Computed values

When an O vacancy with added 2 F near the interface of HfO2/SiO2 on Si(001) (model 2) (0.0 Å into the Si from interface 1, the upper (001) face of Si against SiO2) is calculated with HISS (remark: one site in one model; not checked against measurements), the energy of the passivation reaction with respect to free F2 molecules, for a Fermi level at the center of the Si bandgap (negative values exothermic) is -8.48 eV and the passivation reaction energy (negative if exothermic) from 2 HF, releasing H2 (Fermi level at mid-gap of Si) is -2.40 eV.

We ran LAK on r2SCAN geometries on a Ga atom (bonded to 4 O; 3.37 Å from the defect) at an O vacancy holding two H (charge +2; as one H on metal and a hydroxyl; the missing O was bonded to 3 Ga; nearest metals Ga at 1.7 Å, Ga at 2.1 Å, Ga at 2.9 Å, Ga at 3.3 Å and Ga at 3.4 Å) in glassy Ga2O3 (remark: such values missed their lab check; a learned potential made the glass) and found that its ⁷¹Ga NMR quadrupolar coupling parameter C_Q is 21.4 MHz.

When atomic oxygen incorporated interstitially just below the Si-terminated (10-12) facet of TaSi2 (oxygen overlayer of 9.8 atoms/nm² (10 per cell), most loosely bound atom at its most stable interstitial site 2.15–4.3 Å deep, others left adsorbed) is calculated with rev-vdW-DF2, the frequency ν of the softest of the three localized O modes with the host held fixed is 272 cm⁻¹, the wavenumber ν̃ of the second highest of three localised oxygen vibrations in a static lattice is 304 cm⁻¹ and the highest of the three vibrational frequencies of O (host atoms fixed) is 710 cm⁻¹.

We ran HSE06 on r2SCAN geometries on an ordered alloy with S substituting for 1 of 16 Ge atoms in Ge in Fd-3m, cubic (cell formula Ge15S, SG R3m, charge 0, tensile axis [111], other σij = 0) (remark: not checked against measurements; a rough estimate, from a coarse k-mesh; earlier instabilities weren't tested) and found that its ideal tensile strength estimated at the r2SCAN peak strain is 10.7 GPa.

When a B–Si defect pair (B_{Si}–Si_{N}) in β-Si3N4 (N site with Si coordination number 3 and average bond distance 1.73 Å, supercell moment 0 μB for charge 0, 1 μB for charge -1) is calculated with DD-r2SCAN (remark: the same atoms are lower as another defect; one charge is never the lowest (negative U); such values missed their lab check), the emission FWHM at 0 K for hole capture in charge state -1 is 0.45 eV.

We ran r2SCAN on r2SCAN+rVV10 geometries on an O atom (bonded to C and Ti) of intact adsorbed Ti(OMe)4 on adsorbate-free Ir(111) (surface concentration Γ = 0.98 nm⁻²) and found that its ground-state Bader charge of O is -1.13 e, its QTAIM charge of O in the presence of the core hole, including the hole's charge is -0.69 e and its core-hole-induced increase in the adsorbate's Bader electron count (overestimates CT) is 0.65.

When the gas-phase dissociation Ni(OH)(hfac)⁺ → Ni(hfac) + OH⁺ (hfac: hexafluoroacetylacetonato) is calculated with ωB97M-V//ωB97X-D3(BJ) (remark: not checked against measurements; a ground state's spin is unsure; spin-contaminated), the fragmentation energy at 0 K is 6.61 eV.

When P incorporated on the Al sublattice (P_{Al}) in InAl3As4 in P-43m, cubic (alloy with ordered site occupancies) is calculated with G0W0 from r2SCAN + r2SCAN relaxation energies (remark: not converged with the cell's size; not checked against measurements), the (+2/+1) CTL above the VBM is 0.88 eV, the (+1/0) CTL above the VBM is 1.20 eV and the (0/-1) CTL above the VBM is 1.90 eV.

When Co migration by the vacancy mechanism in RuSi in Pm-3m (on Si's site, paired with a vacancy of Si) is calculated with RPBE on r2SCAN geometries (remark: the same calculation in r2SCAN missed its lab check; a structure wasn't relaxed in its final electronic state; may not be converged with the cell's size), the diffusion activation energy at constant vacancy concentration is 2.75 eV.

We ran r2SCAN on HSE06 geometries on a Sc–O defect pair (Sc_{Si}–O_{i}) in 4H-SiC in P6_3mc, hexagonal (4H polytype, charge +1, spin 1, on the quasi-cubic site of Si, about C1 symmetry, nucleus: C with 3 Si at 1.82 to 1.85 Å and 1 Sc at 2.08 Å, 3.58 Å from the atom with the most spin) (remark: the ground state is unsure) and found that its atomic spin population (Voronoi partitioning) is 0.124 electrons.

When the removal of one surface atom as H2O(g) on rearranged form of fluorinated monoclinic HfO2(-111), with F, after adsorbing 1.5 HF per nm² (1.31 nm² cell) is calculated with RPBE//r2SCAN+rVV10 (remark: not checked against measurements; a rebuilt layer, which a real surface needn't reach; an upper bound), the removal energy at the easiest site found, with any ligands taken from the surface is 0.51 eV.

When an O atom (bonded to 2 Ga and 1 Zn; 3.16 Å from the defect) at interstitial H (charge -1; as a hydroxyl; nearest metals Zn at 2.5 Å, Zn at 2.6 Å, Zn at 3.0 Å, Ga at 3.0 Å and Zn at 3.2 Å) in gallium zinc oxide (amorphous, 1 Ga per 1 Zn) is calculated with LAK on r2SCAN geometries (remark: such values missed their lab check; a learned potential made the glass; metals trap two of the electrons), the C_Q(¹⁷O) is 5.60 MHz.

We ran r2SCAN on Ce incorporated on the Ba sublattice (Ce_{Ba}) in tetragonal BaTiO3 in P4mm, tetragonal (remark: the perfect host is probably unstable at 0 K; the spin is unsure) and found that its N_unpaired (q = +2) is 0.0, its N_unpaired (q = +1) is 1 and its m_loc(Ce), q = +1, PAW-sphere projection is 0.94 Bohr magnetons.

When a Zn atom (neighbours O at 1.95, 1.95 and 2.08 Å; H at 1.61 Å; nearest metal Zn at 2.72 Å; 1.61 Å from the defect) at interstitial H (charge -1; as H on metal; nearest metals Zn at 1.6 Å, Zn at 1.6 Å, In at 2.9 Å, In at 2.9 Å and In at 3.2 Å) in indium zinc oxide (amorphous, 1 In per 1 Zn) is calculated with r2SCAN (remark: such values missed their lab check; a learned potential made the glass; usually not the lowest form at this charge; includes a lasting rearrangement of the glass; the sign means little, as η is near 1), the zinc-67 quadrupolar coupling C_Q is 21.9 MHz and the ηQ is 0.93.

When the wet-chemical oxidation of SiGe by aqueous peracetic acid as modeled at the Si-H bond of the SiH(GeH3)(OH)-H cluster (with 3 extra water molecules treated explicitly, 1 mol L⁻¹ etchant, oxidation via a multistep mechanism) is calculated with PBE0-D3(BJ)/SMD//B3LYP-D4 (remark: this method missed its lab check; in ωB97M-V/SMD it lies below a neighboring minimum, so is no barrier from that side), the relative Gibbs free energy of TS1 (Si-O bond forming and 2 H transfers, 25 °C, separated reactants set to zero) is 61.1 kJ/mol and the G(TS2, 2 H transfers) − G(separated reactants) at 25 °C is 56.9 kJ/mol.

We ran r2SCAN on an O atom (bonded to 3 In and 1 Zn; 2.95 Å from the defect) at an O vacancy with one H 2.7 Å away (charge -1; as H on metal; the missing O was bonded to 3 In and 1 Zn; the metals nearest to the vacant site are In at 1.5 Å, In at 2.1 Å, Zn at 2.2 Å, In at 2.4 Å and In at 3.7 Å) in amorphous In-Zn oxide (In:Zn = 2:1) (remark: not checked against measurements; a learned potential made the glass; it may ionize in a larger cell; metals trap two of the electrons, and in HSE06 such forms are almost never as stable as charge +1; without the cell's charged background, about 0.2 eV higher per unit of positive charge; with the core hole its sign may differ) and found that its O 1s BE shift (initial state only) vs. mean O BE of the defect-free film is -0.13 eV and its initial-state O 1s core-level binding energy shift relative to the same atom in the defect-free structure is -0.10 eV.

When PtSSe(Se-Pt-S)/PtSe2 on sliding AbC AbC → AbC BcA, PtSSe on top and its atoms listed from the bottom (registry given bottom first, anions in caps, strained to a shared lattice constant a) is calculated with r2SCAN+rVV10 (remark: not checked against measurements), the interlayer binding energy, AbC AbC stacking is 19.04 meV/Å², the sliding energy barrier from AbC AbC stacking is 22.92 meV per unit cell, the sliding barrier per unit area out of AbC AbC stacking is 1.991 meV/Å², the ΔE_slide out of AbC BcA stacking is 15.02 meV per unit cell and the theoretical interlayer shear strength, sliding out of AbC AbC stacking is 501 MPa.

When a surface Si atom (bonded to 3 Ge, and to Ru of the adsorbate; 0.4 Å below the adsorbate-free surface's top heavy atom) beside intact adsorbed RuCp2 on bare Si0.5Ge0.5(100), with buckled dimers (p(2×2)) (coverage 0.82 per nm²) is calculated with r2SCAN ΔSCF on r2SCAN+rVV10 geometries (remark: its lab check passed, but had no case like this; one random arrangement of the alloy; partly dissociated, with a bond stretched by over 18%), the Si 2p3/2 core-level binding energy (CLBE, from the surface's pre-adsorption vacuum level, aligned to one measured peak) is 104.13 eV, the Si 2p3/2 core-level shift with respect to the substrate line is -0.08 eV, the initial-state term of ΔEB(Si 2p3/2) relative to the substrate line is 0.04 eV and the Si 2p3/2 final-state shift vs. the substrate line is -0.12 eV.

We ran r2SCAN+rVV10 on r2SCAN geometries on lanthanum interstitial in amorphous Al3O3N (averaged over the lowest-energy site in each cell) (remark: not checked against measurements; a learned potential made the glass) and found that its (+3/+1) CTL above the VBM is 2.53 eV.

We ran PBE0-D3(BJ)/SMD//B3LYP-D4 on the aqueous reaction Si(OH)3(OP(O)(OH)2) + H2O2 → H3PO4 + Si(OH)3(OOH) (undissociated molecules at 1 mol/L in pure water, no explicit solvent) (remark: checked against only a few measurements) and found that its ΔG_rxn at 25 °C is 18.2 kJ/mol.

When the O interstitial near the amorphous HfO2/monolayer WS2 interface (0.1 Å into the monolayer WS2 from interface 1, bonded to 1 S at charge 0, bonded to 1 H + 1 Hf at charge -2) is calculated with HSE06+D3(BJ) (remark: one site in one model; a metastable level; this method missed its lab check; includes rebonding), the vertical level for charge -1 → 0 above the VBM of monolayer WS2 is 1.45 eV, the E_rel (q: -1 → 0, after the vertical transition) is 0.49 eV and the mass-weighted distortion ΔQ (0/-1) is 4.3 amu^½ Å.

When the reaction H(surface) + HCl(g) → Cl(surface) + H2(g) on diamond(100)-(2×1), with one H on each dimer atom, after replacing 1.0 H per nm² by Cl (lateral cell area of 1.01 nm²) is calculated with HSE06//r2SCAN+rVV10 (remark: r2SCAN+rVV10 missed its lab check on metals), the avg. reaction energy, zero to current coverage is 0.85 eV.

When Ga on Al's site next to N on O's site in theta-Al2O3 in C2/m (charge 0, spin 1/2, on the Al site with 4 O at a mean 1.77 Å and the O site with 3 Al at a mean 1.79 Å, about C1 symmetry, nucleus: Ga with 3 O at 1.82 to 1.86 Å and 1 N at 1.85 Å, part of the defect, 1.85 Å from the atom with the most spin) is calculated with PBEsol on HSE06 geometries, the e²qQ/h for ⁶⁹Ga is 20.9 MHz and the atomic spin population (Voronoi partitioning) is 0.002 electrons.

We ran r2SCAN on an O atom (bonded to 1 In and 2 Ga; to 2 In and 2 Ga without the defect; 3.29 Å from the defect) at an O vacancy holding one H (charge -1; as H on metal; the missing O was bonded to 3 In and 1 Zn; nearest metals In at 1.9 Å, Zn at 2.2 Å, In at 2.3 Å, In at 2.5 Å and Ga at 3.2 Å) in amorphous In-Ga-Zn oxide (In:Ga:Zn = 4:1:1) (remark: not checked against measurements; a learned potential made the glass; it may ionize in a larger cell; metals trap two of the electrons, and in HSE06 such forms are almost never as stable as charge +1; without the cell's charged background, about 0.2 eV higher per unit of positive charge; with the core hole its sign may differ) and found that its O 1s BE shift (initial state only) vs. mean O BE of the defect-free film is -0.32 eV and its initial-state O 1s core-level binding energy shift relative to the same atom in the defect-free structure is -0.16 eV.